According to r2SCAN, a (1 0 0) slab of calcium tin oxide (CaSnO3) (space group #62) has a surface energy of 1.49 J/m2.
According to r2SCAN, the Ni3Ir13 (0 1 3) surface (space group #38) has a surface energy of 2.54 J/m2.
At the r2SCAN level, the (211) surface of TbCo2P (space group Pnma) (no spin) shows a surface energy of 1.53 J/m2.
At the r2SCAN level, the HfTa2Nb2W12Os2 (2 0 1) surface (space group #65) shows a surface energy of 3.34 J/m2.
According to r2SCAN, the LiAgAlBS4 (1 0 1) surface (space group #82) has a surface energy of 0.44 J/m2.
According to r2SCAN, the MgPtGa (1 1 0) surface (space group #216) has a surface energy of 1.01 J/m2.
At the r²SCAN+rVV10 level, the LiCuSc2Se4 (0 0 1) surface (space group #6) (another cut) (remark: may be polar) shows a surface energy of 0.54 J/m2.
At the r2SCAN level, a (1 1 -2) slab of tungsten disilicide (WSi2) (space group #12) shows a surface energy of 2.21 J/m2.
At the r2SCAN level, the Y3Ni2RhAs3 (0 0 1) surface (space group #63) (no spin) shows a surface energy of 1.62 J/m2.
At the r2SCAN level, the Zr5Ge3Te (1 0 0) surface (space group #14) shows a surface energy of 0.48 J/m2.
At the r2SCAN level, the Nb2MoCN2 (1 2 0) surface (space group #38) shows a surface energy of 2.55 J/m2.
At the r2SCAN level, the (131) surface of Li2Mg11Cd4Ge2Te18 (space group C222) (remark: may be polar) shows a surface energy of 0.37 J/m2.
At the r2SCAN level, the Mn3Fe3SiBP (20-21) surface (space group #174) shows a surface energy of 2.05 J/m2.
At the r2SCAN level, the (121) surface of Cu3Al (space group Pmmn) shows a surface energy of 1.62 J/m2.
At the PBEsol level, the (10-14) surface of MgTiN2 (space group R-3m) shows a surface energy of 1.19 J/m2.
At the r2SCAN level, a (1 1 1) slab of triiron silicide (Fe3Si) (space group #221) shows a surface energy of 2.06 J/m2.
According to r2SCAN, the Li5AlTe4 (0 0 1) surface (space group #11) (another cut) has a surface energy of 0.40 J/m2.
According to r2SCAN, the Be2GaSi2N5 (1 0 2) surface (space group #4) (remark: may be polar) has a surface energy of 2.02 J/m2.
According to r2SCAN, the PbMg16Hf15N32 (0 0 1) surface (space group #115) (remark: may be polar) has a surface energy of 1.27 J/m2.
At the r2SCAN level, the Ti4SnO10 (1 1 1) surface (space group #2) shows a surface energy of 0.93 J/m2.
According to r²SCAN+rVV10, a (1 1 2) slab of lithium beryllium silicate (Li2BeSiO4) (space group #121) has a surface energy of 1.40 J/m2.
According to r2SCAN, the double perovskite strontium magnesium molybdate (1 1 2) surface (space group #87) has a surface energy of 1.26 J/m2.
According to r²SCAN+rVV10, the (102) surface of CuInI2 (space group I-42d) (remark: perhaps lowered by a distortion) has a surface energy of 0.18 J/m2.
According to r2SCAN, the (101) surface of NaBaHfSbO6 (space group P42/mmc) has a surface energy of 1.83 J/m2.